DFT results

SnTiSrBaO6 (space group F-43m, cubic) by PBE (remark: doubtful: it includes the strain energy of another functional's geometry) → Ba2TiSnO6–Sr2TiSnO6 mixing energy (Fm-3m endmembers as reference) 4.558 meV atom⁻¹